Formula  Space group  System  Method  Remark  Result
Ba6S5Te  C2/m  -  SevenNet-0 (machine-learned potential)  -  lowest zone-center optical phonon frequency (negative if imaginary) 50.65 cm^-1
AgCu2GaO4  I-42m  -  SevenNet-0 (machine-learned potential)  without LO-TO splitting  highest Γ-point phonon frequency 540 cm^-1
FePt3B2  Fmm2  on the lattice of FeNi3B2  HISS  -  computed band gap E_g 0.00 eV
HfSn3O8  P-4m2  -  r²SCAN  -  unit-cell parameter a 3.979 Å; cell parameter along the c axis 10.41 Å; calculated density 6.672 g/cc; average nearest-neighbor distance 2.052 Å; shortest Hf nearest-neighbour distance 2.063 Å; longest Hf bond length in the first coordination shell 2.137 Å